## monoclinic HfO₂ (P2₁/c, #14), complex of hydrogen in an interstitial position and a barium atom occupying a hafnium lattice site, charge 0, spin 1/2, about C1 symmetry, nucleus: O with 3 Hf at 2.00 to 2.88 Å, 1 O at 2.04 Å and 1 Ba at 2.44 Å, 2.04 Å from the atom with the most spin
HSE06 hybrid DFT results
remark: this charge is never the stable one
¹⁷O Fermi contact term: -67.8 MHz
anisotropic part b of the ¹⁷O hyperfine interaction (A∥ = a_iso + 2b): -72.0 MHz
quadrupolar coupling constant χ of oxygen-17: -6.28 MHz
electric field gradient asymmetry parameter: 0.36
Voronoi spin population of the atom: 0.425 electrons
atomic s spin population ρs (PAW sphere): 0.011 electrons

## surface-bound Mo(PF₃)₅ on silicon-terminated Mo₅Si₃(110)
rev-vdW-DF2 results
remark: this method missed its lab check
formation energy referenced to solid Mo and gas-phase HF, PH₃ and H₂: -10.16 eV

## the reaction CHOH* → HCO* + H* on Al-terminated NiAl(100)
harmonic transition-state theory on rev-vdW-DF2 results
remark: this method missed its lab check on barriers
log10 of the forward rate constant in s⁻¹ at 200 °C: 9.7
log10 of the forward rate constant in s⁻¹ at 300 °C: 10.3
log10 of the forward rate constant in s⁻¹ at 400 °C: 10.7
log10 of the reverse reaction rate per site in s⁻¹ at unit coverages and 300 °C: -3.8

## (100)-oriented Si slab with a 2×1 reconstruction and every dimer atom singly terminated by Br, one impact of a neutral 50 eV Ar atom, incident at 30° from the normal, on a line that passes 1.79 Å from Br 2.1 Å above the top and 1.40 Å from Si at the top, slab at 0 K
RPBE molecular dynamics results
remark: not checked against measurements; one trajectory, not a mean
number of ruptured slab bonds left unhealed between the remaining atoms after relaxation: 3
newly formed bond count in the slab among the atoms that remain, after relaxation: 3

## IrO2 (P42/mnm), C trapped at a vacancy of O, C next to 3 Ir and 1 O, including the vacancy's formation, C taken from diamond, removed O referred to the pure element
RPBE on rescaled r²SCAN geometries results
remark: not checked against measurements
dissolution energy neglecting zero-point vibrations: 2.26 eV

## amorphous Ga2O3, O atom (neighbours Ga at 1.75 Å (which has 4 O), Ga at 1.80 Å (4 O); 2.48 Å from the defect) at an O vacancy holding two H (charge 0; as two H on metals; the missing O was bonded to 3 Ga; nearest metals Ga at 1.9 Å, Ga at 2.2 Å, Ga at 2.6 Å, Ga at 2.7 Å and Ga at 2.9 Å)
r²SCAN ΔSCF results
remark: not checked against measurements; a learned potential made the glass
ΔBE(O 1s) relative to the O mean in the defect-free film: -0.95 eV

## *Al(C₂H₅)₃ decomposition to *Al(C₂H₅)₂ + *C₂H₅ over the Al-terminated (100) facet of RuAl already covered by 5.6 Cl adatoms per nm², 1.07 nm² surface supercell
RPBE//rev-vdW-DF2 results
remark: the search may have missed a lower arrangement of the layer; any barrier to entering the layer is left out
transition-state energy relative to the gas-phase reactant: 0.09 eV

## amorphous In-Ga-Zn-O (In:Ga:Zn = 3:1:1), In atom (bonded to 5 O; to 6 O without the defect; 2.82 Å from the defect) at interstitial H (charge -1; as H on metal; nearest metals In at 1.8 Å, In at 2.2 Å, In at 2.8 Å, Ga at 3.6 Å and In at 3.6 Å)
r2SCAN meta-GGA results
remark: not checked against measurements; a learned potential made the glass; the structure isn't a minimum in HSE06; usually not the lowest form at this charge; includes a lasting rearrangement of the glass; without the cell's charged background, about 0.2 eV higher per unit of positive charge; with the core hole its sign may differ
initial-state In 1s core-level binding energy shift relative to the In average in the defect-free film: 0.06 eV
initial-state In 1s core-level binding energy shift relative to the same atom in the defect-free structure: 0.26 eV

## amorphous InZnO_x (In/Zn = 2/1), O atom (bonded to 1 In and 2 Zn; to 2 In and 2 Zn without the defect; 2.96 Å from the defect) at an O vacancy holding two H (charge 0; as two H on metals; the missing O was bonded to 4 In; nearest metals In at 2.1 Å, In at 2.3 Å, In at 2.4 Å, In at 2.8 Å and Zn at 3.7 Å)
r2SCAN meta-GGA results
remark: such values missed their lab check; a learned potential made the glass; the sign means little, as η is near 1
electric quadrupole coupling constant C_Q of the O-17 nucleus: 2.70 MHz
quadrupolar asymmetry parameter ηQ: 0.96

## β-Si₃N₄(0001) surface with 6.0 OH and 6.0 NH groups per nm², C atom (in C11H24HfN3; bonded to 3 H and N; one of 6 alike) of reacted HfCp(NMe2)3 (turned into C11H24HfN3 (with H from the slab, on O)), surface coverage 0.67 nm⁻²
PBEsol ΔSCF on r²SCAN+rVV10 geometries results
remark: its lab check passed, but had no case like this; the surface is metastable, as it has a lower form; other products may be lower
C 1s core-level binding energy (CLBE, from the surface's pre-adsorption vacuum level, aligned to one measured peak): 290.68 eV

## gas-phase reaction RuH2(PF3)4 → RuH(PF3)4 + H
a collision-limit estimate on PBE0-D3(BJ) results
remark: not checked against measurements
upper-bound log10 k(p→∞) at 200 °C, with k in s⁻¹: -16.5
upper-bound log10 k(p→∞) at 300 °C, with k in s⁻¹: -10.6
upper-bound log10 k(p→∞) at 400 °C, with k in s⁻¹: -6.5

## amorphous In-Ga-Zn oxide (In:Ga:Zn = 5:1:6), metal atom (of those within 4 Å) whose 1s level changes most at interstitial H (charge +1)
r2SCAN meta-GGA results
remark: such values missed their lab check; a learned potential made the glass; some sites aren't minima in HSE06; some sites include a lasting rearrangement of the glass
⁶⁷Zn nuclear quadrupole coupling constant C_Q (mean absolute value, 17 sites with Zn in that position): 23.0 MHz
lowest absolute value of C_Q(⁶⁷Zn) across 17 Zn-occupied sites: 10.3 MHz
⁶⁷Zn C_Q magnitude (max of 17 Zn sites): 34.2 MHz
standard deviation (1σ) of the magnitude of the ⁶⁷Zn quadrupolar coupling constant C_Q over 17 Zn sites: 7.0 MHz

## gaseous SnFI3, name: fluorotriiodotin
binary-encounter-Bethe (BEB) theory on Hartree-Fock orbitals with an ωB97M-V threshold results
remark: this method missed its lab check
peak electron-impact total ionization cross section (TICS): 18.3 Å²

## a Si vacancy near the interface of SiO2 on the polar faces of 4H-SiC (model 4), 1.3 Å into the 4H-SiC from interface 2, the C face, (000-1), of 4H-SiC against SiO2, at a site bonded to 4 C
r2SCAN meta-GGA results
remark: one site in one model; a metastable level in HSE06; the defect moves or rebonds away from this site; includes a wider rearrangement of the stack; its rebonding leaves an atom further out short of a bond; the same calculation in HSE06 missed its lab check
(0/-1) charge transition level above the VBM of 4H-SiC: 1.91 eV

## amorphous In-Ga-Zn-O (In:Ga:Zn = 2:1:3), O atom (neighbours Ga at 1.87 Å (which has 5 O), Zn at 1.97 Å (4 O), In at 2.18 Å (6 O), In at 2.49 Å (6 O)), melt-quench model no. 6, without defects
r²SCAN ΔSCF results
remark: not checked against measurements; a learned potential made the glass
ΔBE(O 1s) relative to the O mean in the defect-free film: -0.48 eV

## reaction of AlH(CH₃)Cl with H₂ to form AlH₂Cl and CH₄ in the gas phase
PW6B95-D3(BJ)//ωB97X-D3(BJ) results
remark: the same calculation in ωB97M-V missed its lab check on activation energies
singlet TS enthalpy relative to isolated reactants (T = 298 K): 120.2 kJ mol⁻¹

## freestanding ZrO₂ membrane with (112) faces and 8 cation layers, derived from the tetragonal P42/nmc polymorph, indices referred to a 3.6 × 3.6 × 5.2 Å cell, in-plane lattice parameters optimized, as-cut areas used, clean surfaces
r²SCAN+rVV10 results
remark: this method missed its lab check; the film left that phase as it relaxed, and what it became depends on the search
relative change in interlayer spacing from the bulk value for cation layers 1 and 2 (layer 1 at the surface, mean of the two faces): -1.4 %
relative change in interlayer spacing from the bulk value for cation layers 2 and 3 (layer 1 at the surface, mean of the two faces): 8.2 %
relative change in interlayer spacing from the bulk value for cation layers 3 and 4 (layer 1 at the surface, mean of the two faces): 10.2 %
relative change in interlayer spacing from the bulk value for cation layers 4 and 5 (layer 1 at the surface, mean of the two faces): 7.5 %

## intermediate in the insertion reaction B(CH₃)₃ + GeH₂ → CH₃B(CH₃)GeH₂CH₃ in the gas phase, singlet state, old and new bonds both present
PBE0-D3(BJ)//ωB97X-D3(BJ) results
remark: not checked against measurements
enthalpy relative to the separated reactants at 298 K: -65.8 kJ mol⁻¹

## polar o-Hf₀.₇₅Zr₀.₂₅O₂ with 3.12% of the cations replaced by Ge, zero stress, single Hf₂₃Zr₈GeO₆₄ SQS, single domain, axis 1 ∥ long axis, axis 3 ∥ P (fluorite reference)
r2SCAN meta-GGA results
remark: not checked against measurements
piezoelectric coefficient d33: -1.8 pm/V
piezoelectric coefficient d31: -5.7 pm/V
piezoelectric coefficient d32: -1.7 pm/V
piezoelectric coefficient d15: -5.4 pm/V
piezoelectric coefficient d24: 7.7 pm/V
effective piezoelectric coefficient d33,f of a clamped film along c: -3.69 pm/V

## Mo(110)-(2×1) with 0.5 ML of O in threefold hollow sites, surface Mo atom (bonded to 10 Mo, and to O of the adsorbate; 1.2 Å below the adsorbate-free surface's top heavy atom) beside reacted BuPO3H2 (split into C4H10O3P (on Mo) and H (on O)), surface coverage 0.55 nm⁻²
r²SCAN ΔSCF on r²SCAN+rVV10 geometries results
remark: its lab check passed, but had no case like this; other products may be lower
Mo 3d5/2 BE (vs. EF, one-point calibration to experiment): 227.76 eV
Mo 3d5/2 chemical shift referenced to the substrate's own Mo 3d5/2 line: -0.13 eV
Mo 3d5/2 XPS shift due to initial-state effects, measured from the substrate's own peak: -0.01 eV
final-state relaxation term in BE(Mo 3d5/2) − BE(substrate Mo 3d5/2): -0.12 eV

## aqueous scission of the Si-Si bond in SiF₂-Si by water, assisted by NH₃, on the edge of a 10-atom silicon cage terminated with H, a cluster model of Si (100), 3 extra explicit H2O, [etchant] = 1 M, associative pathway
ωB97M-V/SMD//B3LYP-D4 results
remark: this method missed its lab check
electronic complexation energy (reactant complex minus separated reactants): -38.8 kJ mol⁻¹
electronic energy of TS1 (Si–O bond formation) relative to the isolated reactants: -40.3 kJ mol⁻¹
ΔE_elec of the first intermediate (adduct) vs. separated reactants: -50.5 kJ mol⁻¹
ΔE(TS2, H transfer) relative to separated reactants: -45.5 kJ mol⁻¹
electronic energy change on forming the second intermediate (an adduct) from the isolated reactants: -100.0 kJ mol⁻¹
electronic energy of the third transition state relative to the separated reactants (Si-Si breaks): -65.0 kJ/mol

## reconstructed C54 TiSi₂(001) slab with 3.8 F per nm² adsorbed, reaction HF(g) → F(surface) + 1/2 H2(g), surface unit cell of 1.57 nm²
r²SCAN+rVV10 results
remark: not checked against measurements; a rebuilt layer, which a real surface needn't reach
mean reaction energy between zero coverage and this coverage: -1.79 eV

## clean Ag(111) single-crystal surface, ordered monolayer of the alcohol C12H26O (R-OH → RO* + ½ H2, R = dodecyl)
r²SCAN+rVV10 on rev-vdW-DF2 geometries results
remark: this kind of calculation missed its lab check
surface coverage that minimizes the energy per molecule (out of 3.97, 4.63 and 5.56): 4.63 molecules/nm²

## bare monoclinic WO₃(001), reaction WF6 → WF5* + F* (dissociative adsorption), surface cell area 1.08 nm²
rev-vdW-DF2//r²SCAN+rVV10 results
remark: r2SCAN+rVV10 missed its lab check on barriers
transition-state energy relative to the adsorbed state: 0.56 eV
ETS relative to separated reactants: 0.11 eV
barrier for the reverse reaction: 0.40 eV
overall energy barrier (largest rise from any state to a later one): 0.56 eV

## dried amorphous SiO2, with strained, exposed Si and 1.4 free OH per nm², C atom (bonded to H and 2 C; one of 5 alike) of intact adsorbed PhSH, coverage 0.69 per nm²
r²SCAN ΔSCF on r²SCAN+rVV10 geometries results
remark: not checked against measurements; one small patch, and a learned potential made the glass; the surface is metastable, as it has a lower form
core-level C 1s binding-energy shift (relative to C bonded to H and 2 C in gaseous PhSH, a mean over 5 such atoms): 0.51 eV
initial-state part of the C 1s shift (relative to C bonded to H and 2 C in gaseous PhSH, a mean over 5 such atoms): 1.14 eV
final-state (screening) part of the C 1s shift (relative to C bonded to H and 2 C in gaseous PhSH, a mean over 5 such atoms): -0.63 eV

## amorphous GaZnO_x (Ga/Zn = 2/1), Ga atom (with a share of the trapped electrons; neighbours O at 1.87, 1.94 and 1.95 Å; nearest metal Zn at 2.33 Å; 5.92 Å from the defect) at interstitial H (charge -1; as a hydroxyl; nearest metals Zn at 2.3 Å, Ga at 2.4 Å, Zn at 2.9 Å, Ga at 2.9 Å and Ga at 3.1 Å)
r2SCAN meta-GGA results
remark: a learned potential made the glass; metals trap two of the electrons; includes a lasting rearrangement of the glass
increase in s-electron count within the atomic sphere relative to the same atom without the defect: 0.17

## Ce-alloyed CaTiO₃ perovskite with 1 Ce on the Ti sublattice per 8 formula units, σ = 0, SG P1, apc ≤ bpc ≤ cpc
DFT-LDA results
remark: not checked against measurements; the cell is polar, so this may be a frozen ferroelectric's response; includes local shifts around the defects
ionic polarisation using formal charges: 12.3 μC cm⁻²

## diffusion of the interstitial Cu along the Σ13 (31-40) twin boundary in WC-type TaN
DFT (PBEsol) results
remark: not checked against measurements
migration energy along [0001]: 2.34 eV
migration energy along [57̄20]: 8.04 eV

## Pca2₁ Hf₀.₅Zr₀.₅O₂ with 3.12% Zn on cation sites, compensated by vacancies on 1.56% of O sites, (001) layer under equibiaxial strain of -2%, one Zr₁₆Hf₁₅ZnO₆₃ special quasi-random cell, domain-wall-free switching with interchange of spacer and polar sublayers
r²SCAN+rVV10 results
remark: this method missed its lab check; real films switch at far lower fields
intrinsic Ec from the steepest slope of the path (forward): 12.7 MV/cm
intrinsic coercive field from the maximum slope of the switching path, backward: 10.9 MV/cm

## amorphous InGaO_x (In/Ga = 1/5), O atom (bonded to 1 In and 2 Ga; 3.42 Å from the defect) at interstitial H (charge +1; as a hydroxyl; nearest metals Ga at 2.4 Å, Ga at 2.5 Å, Ga at 2.7 Å, Ga at 2.7 Å and In at 3.5 Å)
r2SCAN meta-GGA results
remark: not checked against measurements; a learned potential made the glass; includes a lasting rearrangement of the glass; without the cell's charged background, about 0.2 eV higher per unit of positive charge; with the core hole its sign may differ
initial-state O 1s core-level binding energy shift relative to the O average in the defect-free film: -0.56 eV
initial-state O 1s core-level binding energy shift relative to the same atom in the defect-free structure: -0.02 eV

## Al2O3 on cation-terminated In0.5Ga0.5As(001), O atom (bonded to 1 Si at 1.64 Å and 1 Al at 1.91 Å with an angle of 123°; bonded to the added Si; 0.4 Å into the amorphous Al2O3 from the interface) at a Ga dangling bond (backed by two As and one O) with Si in place of the Ga (charge +1; spin moment 1 μB; 0.5 Å into the In0.5Ga0.5As from the interface) in a stack
HSE06 ΔSCF results
remark: atoms' shifts narrowly missed their lab check; one small model of the interface; the alloy is an ordered stand-in; the mean of any spin-split line; the defect has rebonded away from its first site
O 1s BE shift (reference: mean peak position inside the amorphous Al₂O₃, defect absent): 0.29 eV

## Fe on Ga's site near the interface of Si3N4 on the polar faces of GaN, 3.2 Å into the GaN from interface 1, the Ga face, (0001), of GaN against Si3N4
TASK results
remark: one site in one model
ε(0/-1) − E_VBM, GaN: 2.71 eV